Relaxed structures from a DFT study of Mg on Zr's site next to N on O's site in ZrO2 (P21/c); at a 3-fold site of O

They can include metastable forms, forms that only their symmetry keeps from distorting, and reference structures, such as a clean host or a free molecule. Many lattices were held, and may come from another functional. Learned potentials proposed many of the starting structures, and made any amorphous part.

A supercell with the defect (1 Mg, 1 N, 47 O and 23 Zr atoms, net moment 1 μB), relaxed in r2SCAN:
72
Lattice="-6.0151 5.2249 5.2704 -6.0151 -5.2249 5.2704 3.43 0 10.5114" pbc="T T T"
O -3.463 0.905 3.402
O -2.88 -1.732 3.59
Mg -1.644 0.018 3.778
Zr -4.629 2.363 4.145
O -1.052 1.33 5.185
O -5.762 -1.286 5.382
O -0.743 -1.292 5.396
O -5.752 3.964 5.36
O -3.856 -3.376 5.93
O -3.919 1.75 6.078
Zr -7.244 2.81 6.406
Zr -2.175 2.827 6.357
Zr -2.116 -2.432 6.468
Zr -5.082 0.209 6.797
Zr 0.012 0.224 6.767
O -3.35 -0.873 7.029
O -6.637 -3.856 7.76
O -6.681 1.331 7.8
O -1.531 1.338 7.783
O -6.195 3.929 7.939
O -6.199 -1.323 8.016
O -1.055 -1.333 8.07
O -4.281 -4.255 8.614
O 0.839 0.944 8.628
O -9.544 0.828 8.707
O -4.349 0.926 8.686
Zr -7.782 -0.221 9.012
Zr -2.645 -0.192 9.012
Zr 2.514 -0.24 8.987
Zr -5.548 -2.84 9.413
Zr -5.613 2.455 9.401
O -8.948 -1.735 9.732
O -3.835 -1.693 9.725
O -3.887 3.573 9.737
O -7.158 1.297 10.414
O -1.98 1.289 10.399
O -6.625 -1.237 10.644
O -1.509 -1.263 10.684
O -4.719 -3.581 11.272
O 0.433 1.596 11.286
O -4.8 1.719 11.282
Zr -3.087 -2.388 11.617
Zr -3.089 2.833 11.615
Zr -11.104 0.244 12.043
Zr -5.964 0.23 12.045
Zr -0.863 0.243 12.118
O -9.372 -0.838 12.333
O -4.308 -0.913 12.372
O -4.326 4.252 12.424
N 0.585 -1.365 12.775
O -2.399 -3.899 13.016
O -2.423 1.325 13.025
O -7.518 1.354 13.071
O -2.026 -1.355 13.285
O -7.07 -1.342 13.291
O -1.945 3.858 13.256
O -5.175 0.973 13.939
Zr -8.645 -0.22 14.262
Zr -3.526 -0.22 14.285
Zr -1.312 -2.864 14.592
Zr -6.402 -2.857 14.69
Zr -6.386 2.413 14.761
O -4.718 -1.699 15.024
O -4.77 3.669 15.208
O -2.81 -3.958 15.641
O -7.952 1.273 15.673
O -2.806 1.262 15.671
O -7.523 -1.287 15.911
O -5.583 1.653 16.584
Zr -3.905 -2.405 16.901
Zr -6.823 0.192 17.307
O -5.131 -0.947 17.634

A supercell with the defect (1 Mg, 1 N, 47 O and 23 Zr atoms, net moment 1 μB), relaxed in HSE06:
72
Lattice="-6.0151 5.2249 5.2704 -6.0151 -5.2249 5.2704 3.43 0 10.5114" pbc="T T T"
O -3.467 0.933 3.379
O -2.898 -1.714 3.562
Mg -1.647 0.035 3.771
Zr -4.63 2.367 4.151
O -1.038 1.337 5.183
O -5.773 -1.287 5.388
O -0.75 -1.297 5.412
O -5.766 3.962 5.367
O -3.845 -3.379 5.918
O -3.907 1.731 6.061
Zr -7.249 2.806 6.403
Zr -2.178 2.828 6.356
Zr -2.115 -2.433 6.477
Zr -5.078 0.211 6.802
Zr 0.02 0.228 6.767
O -3.357 -0.887 7.048
O -6.619 -3.846 7.751
O -6.671 1.33 7.797
O -1.518 1.334 7.778
O -6.198 3.923 7.938
O -6.21 -1.318 8.024
O -1.066 -1.338 8.078
O -4.273 -4.247 8.605
O 0.844 0.95 8.617
O -9.535 0.839 8.692
O -4.34 0.938 8.672
Zr -7.785 -0.222 9.014
Zr -2.646 -0.193 9.011
Zr 2.508 -0.243 8.988
Zr -5.539 -2.837 9.414
Zr -5.61 2.453 9.404
O -3.842 -1.678 9.742
O -8.959 -1.718 9.753
O -3.896 3.585 9.756
O -7.145 1.298 10.412
O -1.97 1.292 10.395
O -1.518 -1.263 10.688
O -6.637 -1.237 10.652
O -4.711 -3.587 11.26
O 0.436 1.592 11.271
O -4.792 1.708 11.271
Zr -3.088 -2.383 11.617
Zr -3.098 2.839 11.617
Zr -5.957 0.229 12.048
Zr -11.101 0.24 12.051
Zr -0.868 0.255 12.115
O -9.381 -0.853 12.353
O -4.315 -0.925 12.388
O -4.332 4.247 12.435
N 0.58 -1.354 12.765
O -2.387 -3.898 13.012
O -2.422 1.327 13.021
O -7.509 1.349 13.065
O -2.035 -1.355 13.291
O -7.083 -1.345 13.298
O -1.958 3.861 13.263
O -5.171 0.976 13.927
Zr -8.647 -0.223 14.264
Zr -3.529 -0.221 14.283
Zr -1.313 -2.87 14.593
Zr -6.397 -2.858 14.692
Zr -6.382 2.407 14.762
O -4.724 -1.689 15.037
O -4.766 3.657 15.202
O -2.798 -3.962 15.636
O -7.942 1.273 15.668
O -2.796 1.262 15.669
O -7.535 -1.287 15.917
O -5.577 1.638 16.567
Zr -3.91 -2.401 16.9
Zr -6.819 0.192 17.308
O -5.139 -0.961 17.652

A supercell with the defect (1 Mg, 1 N, 47 O and 23 Zr atoms, net moment 1 μB), relaxed in PBEsol:
72
Lattice="-6.0151 5.2249 5.2704 -6.0151 -5.2249 5.2704 3.43 0 10.5114" pbc="T T T"
O -3.472 0.897 3.404
O -2.883 -1.76 3.525
Mg -1.637 0.018 3.761
Zr -4.632 2.356 4.149
O -1.046 1.334 5.187
O -5.761 -1.285 5.38
O -0.753 -1.293 5.402
O -5.753 3.969 5.364
O -3.853 -3.372 5.924
O -3.911 1.748 6.077
Zr -7.24 2.822 6.412
Zr -2.169 2.836 6.358
Zr -2.112 -2.431 6.479
Zr -5.083 0.218 6.801
Zr 0.011 0.231 6.769
O -3.354 -0.878 7.039
O -6.625 -3.845 7.754
O -6.679 1.331 7.803
O -1.528 1.339 7.782
O -6.186 3.927 7.942
O -6.203 -1.319 8.017
O -1.054 -1.336 8.072
O -4.278 -4.256 8.616
O 0.836 0.936 8.633
O -9.546 0.826 8.709
O -4.348 0.927 8.686
Zr -7.781 -0.225 9.013
Zr -2.643 -0.198 9.009
Zr 2.515 -0.25 8.987
Zr -5.547 -2.841 9.414
Zr -5.614 2.447 9.404
O -8.949 -1.737 9.733
O -3.839 -1.69 9.729
O -3.889 3.57 9.74
O -7.159 1.297 10.419
O -1.98 1.291 10.396
O -6.627 -1.233 10.645
O -1.514 -1.259 10.675
O -4.719 -3.575 11.275
O 0.429 1.612 11.29
O -4.8 1.722 11.284
Zr -3.085 -2.38 11.615
Zr -3.086 2.84 11.615
Zr -5.964 0.235 12.05
Zr -11.1 0.256 12.04
Zr -0.868 0.252 12.11
O -9.371 -0.836 12.335
O -4.309 -0.91 12.374
O -4.326 4.258 12.42
N 0.58 -1.339 12.739
O -2.402 -3.898 13.016
O -2.427 1.328 13.026
O -7.515 1.353 13.078
O -2.026 -1.357 13.281
O -7.073 -1.344 13.292
O -1.947 3.856 13.258
O -5.176 0.965 13.945
Zr -8.644 -0.227 14.264
Zr -3.521 -0.223 14.284
Zr -1.325 -2.871 14.587
Zr -6.402 -2.862 14.692
Zr -6.387 2.406 14.765
O -4.716 -1.701 15.022
O -4.761 3.651 15.195
O -2.813 -3.959 15.64
O -7.951 1.272 15.677
O -2.801 1.261 15.674
O -7.526 -1.283 15.911
O -5.586 1.663 16.595
Zr -3.901 -2.391 16.899
Zr -6.826 0.199 17.31
O -5.131 -0.939 17.634

A supercell with the defect (1 Mg, 1 N, 47 O and 23 Zr atoms, net moment 1 μB), relaxed in RPBE:
72
Lattice="-6.0151 5.2249 5.2704 -6.0151 -5.2249 5.2704 3.43 0 10.5114" pbc="T T T"
O -3.476 0.874 3.436
O -2.864 -1.769 3.567
Mg -1.638 0.003 3.775
Zr -4.631 2.356 4.144
O -1.062 1.328 5.187
O -5.749 -1.284 5.377
O -0.745 -1.285 5.385
O -5.741 3.97 5.355
O -3.864 -3.362 5.943
O -3.931 1.774 6.1
Zr -7.239 2.825 6.408
Zr -2.17 2.83 6.356
Zr -2.116 -2.424 6.468
Zr -5.083 0.215 6.793
Zr 0.009 0.226 6.765
O -3.339 -0.853 7.005
O -6.65 -3.859 7.763
O -6.691 1.331 7.801
O -1.539 1.342 7.784
O -6.178 3.93 7.94
O -6.188 -1.324 8.01
O -1.044 -1.331 8.067
O -4.287 -4.266 8.625
O 0.838 0.942 8.635
O -9.558 0.809 8.731
O -4.357 0.915 8.7
Zr -7.78 -0.225 9.012
Zr -2.643 -0.193 9.012
Zr 2.516 -0.245 8.985
Zr -5.552 -2.844 9.41
Zr -5.616 2.45 9.398
O -8.933 -1.758 9.708
O -3.827 -1.706 9.705
O -3.881 3.563 9.721
O -7.173 1.298 10.416
O -1.988 1.289 10.4
O -6.612 -1.234 10.639
O -1.503 -1.259 10.681
O -4.722 -3.577 11.279
O 0.432 1.6 11.304
O -4.807 1.729 11.291
Zr -3.088 -2.383 11.615
Zr -3.084 2.835 11.614
Zr -5.969 0.237 12.045
Zr -11.1 0.251 12.038
Zr -0.859 0.239 12.122
O -9.355 -0.816 12.308
O -4.306 -0.904 12.358
O -4.326 4.254 12.413
N 0.592 -1.354 12.763
O -2.412 -3.899 13.015
O -2.429 1.326 13.025
O -7.526 1.36 13.077
O -2.022 -1.358 13.283
O -7.06 -1.343 13.29
O -1.938 3.853 13.253
O -5.176 0.974 13.95
Zr -8.642 -0.223 14.261
Zr -3.525 -0.221 14.285
Zr -1.322 -2.867 14.593
Zr -6.403 -2.86 14.691
Zr -6.389 2.413 14.762
O -4.714 -1.704 15.014
O -4.772 3.674 15.206
O -2.823 -3.957 15.643
O -7.959 1.272 15.675
O -2.816 1.263 15.672
O -7.513 -1.285 15.909
O -5.586 1.663 16.6
Zr -3.901 -2.401 16.903
Zr -6.826 0.196 17.307
O -5.126 -0.936 17.62
